DFT results

At the r2SCAN level, rhombohedral Ag3Sc3TiSe8 [R-3m] shows a pressure coefficient of the band gap dE_g/dP of -40.7 meV/GPa, a theoretical band gap volume deformation potential of 2.38 eV, a theoretical dE_g^dir/d ln V of 2.36 eV and a bulk modulus B of 58.5 GPa.

At the r2SCAN level, tetragonal Li8N2Se [I41md] shows a pressure coefficient of the band gap dE_g/dP of 69.4 meV/GPa, a theoretical band gap volume deformation potential of -3.66 eV, a theoretical dE_g^dir/d ln V of -3.66 eV and a bulk modulus B of 52.8 GPa.